Compound & Symmetry & System & Method & Vacuum work function [eV] \\
\hline
Nb5Ni4P4(231) & I4/m & spin-paired calculation & r2SCAN & 4.38 \\
CdLa2Rh2(301) & P4/mbm & - & LDA & 3.34 \\
Ga2Mn5Si(114) & I4/mmm & - & r2SCAN & 4.45 \\
Bi3Sc4Te(201) & Cmmm & - & PBEsol & 3.91 \\
GdMg2Rh & Cmcm & (130) surface & r2SCAN & 3.42 \\
P2Rh3Sr(201) & C2/m & - & r2SCAN & 2.18 \\
Th3Pd4 & R-3 & (41-50) surface & r2SCAN+rVV10 & 3.31 \\
A15 Mo3Os(100) & Pm-3n & - & r2SCAN+rVV10 & 4.59 \\
Ba2Mg2Al15 & R-3m & (01-12) surface & r2SCAN+rVV10 & 3.62 \\
Ca4IrO6(11-20) & R-3c & - & r2SCAN+rVV10 & 2.99 \\
ThP & Fm-3m & (100) surface & PBEsol & 3.13 \\
Bi3Sr(111) & Pm-3m & - & PBEsol & 3.76 \\
Na2OSb2Ti2(001) & I4/mmm & - & r2SCAN & 2.57 \\
CeAu2In & Fm-3m & (331) surface & PBEsol & 3.86 \\
SiZr3(110) & P42/n & - & r2SCAN & 3.34 \\
Au2NaSi(201) & Pnma & - & r2SCAN & 4.01 \\
BaRh2Si9(010) & C2/c & - & r2SCAN & 4.41 \\
La7Ru3(121) & Pnma & - & r2SCAN+rVV10 & 2.72 \\
Sc3Sb & Cmcm & (010) surface & r2SCAN+rVV10 & 2.82 \\
As3CV5(11-22) & P63/mcm & - & r2SCAN & 4.34 \\
In3Sb3Zr10(10-12) & P-62m & - & r2SCAN & 3.97 \\
Ba3Nb5O15(110) & P4/mbm & - & r2SCAN & 2.40 \\
BaPd2SbSn(103) & P21/m & - & r2SCAN & 3.59 \\
Re3Fe2Si3 & P63/mcm & (0001) surface & r2SCAN & 4.31 \\